1. Al₄NiCo₃ [P4/mmm], neutral Oᵢ center, calculated in a cell of 32 atoms: DFT (r2SCAN) maximum host-atom displacement 0.250 Å
2. In₅NAs₄ [I4̄], neutral Asᵢ center, calculated in a cell of 30 atoms: DFT (r2SCAN) maximum host-atom displacement 1.075 Å
3. FeMgCs₂C₆N₆ [Fm3̄m], neutral Xeᵢ center, calculated in a cell of 32 atoms: DFT-PBEsol maximum host-atom displacement 3.435 Å
4. Ga₇ZnCa₂ [P4̄m2], neutral Cᵢ center, calculated in a cell of 30 atoms: DFT (r2SCAN) maximum host-atom displacement 0.402 Å
5. PdZr₂S₄ [I4₁/amd], neutral V_S center, calculated in a cell of 28 atoms: DFT-PBEsol (remark: doubtful: a reported test of magnetic order or of stability may not show what is said of it) maximum host-atom displacement 1.868 Å
6. Sn₂MoNb₅ [P4̄m2], neutral Cᵢ center, calculated in a cell of 32 atoms: DFT (r2SCAN) maximum host-atom displacement 0.335 Å
7. Ga₂AgLa₂ [C2/m], neutral V_Ga center (9-fold site), calculated in a cell of 30 atoms: DFT (r2SCAN) maximum host-atom displacement 0.104 Å
8. PtSnS₄ [P3m1], neutral Snᵢ center, calculated in a cell of 24 atoms: rev-vdW-DF2 (remark: doubtful: the result may have an error that comes from the set-up or the analysis) maximum host-atom displacement 2.890 Å
9. Pb4S3Te [Cm], neutral H interstitial, 32-atom cell: r2SCAN+rVV10 maximum host-atom displacement 0.579 Å
10. AlZr₃S [Cmcm], neutral V_Zr center (15-fold site), calculated in a cell of 30 atoms: DFT (r2SCAN) maximum host-atom displacement 0.315 Å
11. Ni₁₀ScLa [Pmmm], neutral Cᵢ center, calculated in a cell of 24 atoms: DFT (r2SCAN) maximum host-atom displacement 0.494 Å
12. Y8GaAl2 [P-1], neutral Y interstitial, 33-atom cell: DFT (r2SCAN) maximum host-atom displacement 3.050 Å
13. TaPO₅ [P4/nmm], neutral Oᵢ center, calculated in a cell of 28 atoms: DFT (r2SCAN) maximum host-atom displacement 0.702 Å
14. InHfMg₂ [P4/mmm], neutral Inᵢ center, calculated in a cell of 32 atoms: DFT (r2SCAN) maximum host-atom displacement 2.294 Å
15. Ba₂GeNAs [P2₁/m], neutral Hᵢ center, calculated in a cell of 40 atoms: DFT (r2SCAN) maximum host-atom displacement 0.189 Å
16. GaRbSbH [P3m1], neutral Rbᵢ center, calculated in a cell of 36 atoms: DFT (r2SCAN) maximum host-atom displacement 0.568 Å
17. CoRu₃La₂ [R3̄m], neutral Oᵢ center, calculated in a cell of 24 atoms: DFT-PBEsol maximum host-atom displacement 0.317 Å
18. RhNiKCl₆ [P312], neutral Krᵢ center, calculated in a cell of 27 atoms: DFT (r2SCAN) maximum host-atom displacement 0.571 Å
19. Ga₆Ta₁₀C [P3̄1m], neutral Oᵢ center, calculated in a cell of 34 atoms: DFT (r2SCAN) maximum host-atom displacement 0.120 Å
20. ordered RbAsS₀.₅Se₁.₅ [P1], neutral Sᵢ center, calculated in a cell of 32 atoms: hybrid DFT (HSE06) maximum host-atom displacement 1.250 Å
21. Y₂CS [R3̄m], neutral Cuᵢ center, calculated in a cell of 28 atoms: DFT (r2SCAN) maximum host-atom displacement 0.227 Å
22. Ru5Rh [P-6m2], neutral N interstitial, 54-atom cell: DFT (r2SCAN) maximum host-atom displacement 0.153 Å
23. RhMg₄Ca [Pmma], neutral Oᵢ center, calculated in a cell of 48 atoms: DFT (r2SCAN) maximum host-atom displacement 0.207 Å
24. Ag₇Au₄Sb [C2/m], neutral Nᵢ center, calculated in a cell of 36 atoms: DFT (r2SCAN) maximum host-atom displacement 0.421 Å
25. Ba2SrReO6 [C2/m], neutral Cu interstitial, 30-atom cell: DFT (r2SCAN) maximum host-atom displacement 0.576 Å
26. Sn₃Pd₄Sr₂As [P4̄m2], neutral Srᵢ center, calculated in a cell of 30 atoms: DFT (r2SCAN) maximum host-atom displacement 2.512 Å
27. Cd3Hg2Se5 [Cm], neutral Se interstitial, 30-atom cell: hybrid DFT (HSE06) maximum host-atom displacement 1.125 Å
28. TiNa₄O₄ [P1̄], neutral V_O center (site 2 of 4), calculated in a cell of 36 atoms: DFT (r2SCAN) maximum host-atom displacement 0.154 Å
29. GdAgCu4 [F-43m], neutral H interstitial, 24-atom cell: DFT-PBEsol maximum host-atom displacement 0.173 Å
30. Ti₂S₃ [P3̄1c], neutral Sᵢ center, calculated in a cell of 40 atoms: DFT-PBEsol maximum host-atom displacement 0.433 Å
31. Al₆CuNiPt₂ [P3m1], neutral Ptᵢ center, calculated in a cell of 30 atoms: DFT (r2SCAN) maximum host-atom displacement 2.842 Å
32. Pd₉TaMg₂ [P4/mmm], neutral Hᵢ center, calculated in a cell of 24 atoms: DFT (r2SCAN) maximum host-atom displacement 0.017 Å